{"compound": "the gas-phase dissociative electron attachment e⁻ + TaCl4(OSiMe3) → TaCl4⁻ + OSiMe3", "method": "r2SCAN-D4//ωB97X-D3(BJ)", "remark": "not checked against measurements; a ground state's spin is unsure", "thermochemical threshold energy at 0 K [eV]": 3.15}